Calculated properties

At the PET-OMat-S (machine-learned potential) level, AgNiAu3Sn [R3m] (remark: doubtful: the cell and its end members may not have kept one structure) shows an energy of mixing from AgNi4Sn and AgAu4Sn in the F-43m structure of 15.69 meV/atom.